* WPdPt4 [Pmmm]: r²SCAN ⟨q_Bader⟩(W) 1.24 e, ⟨q_Bader⟩(Pd) 0.11 e, ⟨q_Bader⟩(Pt) -0.34 e
* Ca₂NiCu₃Sn₄ [P4̄m2]: r²SCAN ⟨q_Bader⟩(Ca) 1.42 e, ⟨q_Bader⟩(Ni) -0.49 e, ⟨q_Bader⟩(Cu) -0.46 e, ⟨q_Bader⟩(Sn) -0.25 e
* CoPd₃ [I4/mmm]: r²SCAN ⟨q_Bader⟩(Co) 0.60 e, ⟨q_Bader⟩(Pd) -0.20 e
* Ba2LaZn2TaO8 [P4/mmm]: r²SCAN ⟨q_Bader⟩(Ba) 1.58 e, ⟨q_Bader⟩(La) 2.13 e, ⟨q_Bader⟩(Zn) 1.27 e, ⟨q_Bader⟩(Ta) 3.00 e, ⟨q_Bader⟩(O) -1.35 e
* Zr₂Cu₄As₅ [I4/mmm]: r²SCAN ⟨q_Bader⟩(Zr) 1.68 e, ⟨q_Bader⟩(Cu) 0.20 e, ⟨q_Bader⟩(As) -0.83 e
* Bi3TcO7 [P21]: r²SCAN ⟨q_Bader⟩(Bi) 1.99 e, ⟨q_Bader⟩(Tc) 2.32 e, ⟨q_Bader⟩(O) -1.18 e
* Ti₂Rh₃Ir₃ [Pmmm]: r²SCAN ⟨q_Bader⟩(Ti) 1.60 e, ⟨q_Bader⟩(Rh) -0.38 e, ⟨q_Bader⟩(Ir) -0.68 e
* C16H16ClNO2S2 [Pc]: r²SCAN+rVV10 ⟨q_Bader⟩(C) 0.18 e, ⟨q_Bader⟩(H) 0.06 e, ⟨q_Bader⟩(O) -1.20 e, ⟨q_Bader⟩(N) -1.25 e, ⟨q_Bader⟩(S) 0.06 e, ⟨q_Bader⟩(Cl) -0.24 e